DFT results

Task: estimate the r²SCAN result for AuLa2LiO2Te2 in P-4m2 (lattice parameters set to LiLa2AuO2Se2 values).
Answer: CBM effective mass 0.38 m_0

Task: estimate the GGA-PBEsol result for Cd3MgS2Te2 in Pmm2.
Answer: CBM effective mass 0.10 m_0

Q: What does r2SCAN+D3(BJ) give for C6H9N3Te2 in P21?
A: The CBM effective mass is 0.86 m_0.

Task: estimate the GGA-PBEsol result for AlInSc3N5 in R3m (+1.5% (10-10) biaxial strain, out-of-plane dimension fixed) (remark: doubtful).
Answer: CBM effective mass 0.45 m_0

Task: estimate the rev-vdW-DF2 result for As4SO7 in P-1.
Answer: CBM effective mass 1.13 m_0

Q: What does HSE give for silicon in C2/m ((010) plane strained biaxially by +2.4%)?
A: The CBM effective mass is 0.28 m_0.
As measured, unstrained Si (phase not stated) has an electron mass of 0.19 m_e (light electrons (smaller of two masses)).

Task: estimate the MGGAC result for SnHfZrSe6 in P3m1.
Answer: CBM effective mass 0.52 m_0

Q: What does GLLB-SC give for ZnHgCd2Te4 in Cm?
A: The CBM effective mass is 0.05 m_0.

Task: estimate the GGA-PBEsol result for TlSbP2S6 in P21.
Answer: CBM effective mass 0.93 m_0

Q: What does GGA-PBEsol give for Zn2SiS4 in I-42d?
A: The CBM effective mass is 0.39 m_0.

Task: estimate the HSE result for K3Rb2AuO2Te in P-4m2.
Answer: CBM effective mass 0.90 m_0

Task: estimate the WC result for MgCd3SeTe3 in Amm2.
Answer: CBM effective mass 0.08 m_0

Task: estimate the DFT-LDA result for C4H4Cl2HgN2 in C2/c.
Answer: CBM effective mass 2.04 m_0

Q: What does r²SCAN give for AlGa4P5 in R3m ((0001) plane strained biaxially by +0.8%)?
A: The CBM effective mass is 0.35 m_0.

Task: estimate the r2SCAN+D4 result for C4H9NSe3 in P212121.
Answer: CBM effective mass 1.70 m_0

Q: What does SOGGA11 give for Hg4Pb2SSe5 in P3m1?
A: The CBM effective mass is 0.16 m_0.

Task: estimate the GGA-PBEsol result for RbKCu2C4 in P-4m2 (at 2 GPa).
Answer: CBM effective mass 0.34 m_0

Task: estimate the N12 result for sulphur trioxide in P-421c.
Answer: CBM effective mass 0.93 m_0

Q: What does vdW-DF-cx give for HfLa2MgO6 in R-3 (lattice parameters set to MgLa2GeO6 values)?
A: The CBM effective mass is 1.89 m_0.

Q: What does r2SCAN+D3(BJ) give for SnPtS4 in P-3m1?
A: The CBM effective mass is 0.61 m_0.

Task: estimate the r2SCAN+D3(BJ) result for W2HfSe8 in P-3m1 (remark: doubtful).
Answer: CBM effective mass 0.73 m_0

Q: What does PBEsol+D3(BJ) give for cadmium metastannate in R32 (lattice parameters set to ZnSnO3 values)?
A: The CBM effective mass is 0.19 m_0.

Task: estimate the r²SCAN result for brannerite-type zinc metavanadate in C2/m ((010) plane strained biaxially by +1.5%).
Answer: CBM effective mass 1.72 m_0

Q: What does r²SCAN give for K2AgAuTe2 in C2/m?
A: The CBM effective mass is 0.37 m_0.

Task: estimate the GGA-PBEsol result for NbScSr2O6 in P4/mcc (remark: doubtful).
Answer: CBM effective mass 0.87 m_0

Task: estimate the r²SCAN result for Y2C3N6 in C2/m (under uniaxial strain of +2% in the [010] direction, other dimensions fixed).
Answer: CBM effective mass 0.80 m_0

Q: What does MS2 give for Sn3As4 in P-43m (at 2 GPa)?
A: The CBM effective mass is 0.26 m_0.

Task: estimate the GGA-PBEsol result for Hg2Pb4S5Se in P3m1 (remark: doubtful: the gap is so narrow that the bands may be inverted).
Answer: CBM effective mass 0.10 m_0

Task: estimate the BEEF-vdW result for BiTlNaCs in R3m.
Answer: CBM effective mass 0.33 m_0

Task: estimate the GGA-PBEsol result for SrMg2Sb2O8 in R-3 (+2.25% biaxial strain in the (0001) plane).
Answer: CBM effective mass 0.32 m_0

Task: estimate the HSE06+D3 result for lutetium(III) iodide in P63/m (shear strain of +3.6% between the [0001] and [11-20] directions) (remark: doubtful: the differences between the cells may be largely numerical noise or rounding).
Answer: CBM effective mass 0.72 m_0

Task: estimate the HSE result for BeMnS2 in I-42d.
Answer: CBM effective mass 0.79 m_0